Task: estimate the PBEsol on HSE06 geometries result for the complex formed by yttrium incorporated on the aluminum sublattice and a nitrogen interstitial in wurtzite AlN (P6_3mc, No. 186) (charge +1, spin 1, about C1 symmetry, nucleus: Al with 5 N at 1.85 to 2.30 Å, 2.3 Å from the atom with the most spin).
Answer: ²⁷Al CQ 16.9 MHz and Voronoi spin population of the atom 0.025 electrons

Task: estimate the DD-PBE0 on HSE06 geometries result for Hf on Al's site next to Zr on Al's site in α-Al2O3 (R-3c) (charge -1, spin 1/2, about C1 symmetry, nucleus: Al with 6 O at 1.82 to 1.99 Å, 3.5 Å from the atom with the most spin).
Answer: ²⁷Al CQ -4.14 MHz and Voronoi spin population of the atom 0.005 electrons